- orthorhombic InBiF4 (space group Cmmm): SevenNet-l3i5 (machine-learned potential) V/N 22 Å³/atom
- TaNbSb2O10 (space group Pm): PBEsol directionally averaged hole effective mass (harmonic mean) 2.386 m0
- Ca3Zn4As4 (space group Immm), at 2.5 GPa: PBE electronic DOS in a window of about ±0.4 eV centered on the Fermi energy 0.166 states/eV per atom
- alpha-MgH2: PBE+D4 directionally averaged hole effective mass (harmonic mean) 0.982 m0
- tetragonal Ag2Sb (space group P4/nmm): PBEsol electronic DOS in a window of about ±0.2 eV centered on the Fermi energy 0.369 states/eV per atom
- trigonal Mn2STe (space group P3m1): HSE06 largest single-site spin moment (m_max) 4.350 μB
- tetragonal Ge2CO2 (space group I-4m2), biaxially strained by +0.5% in the (001) plane: PBE+D3 energy relative to the unstrained structure 0.515 meV/atom, average in-plane stress (tensile positive) 1.328 GPa
- RuIr2NbO8 (space group Cmm2), +1.6% uniaxial strain along [001], other dimensions held: MACE-MPA-0 (machine-learned potential) energy relative to the unstrained structure 3.247 meV/atom, axial stress under uniaxial loading (tensile positive) 5.718 GPa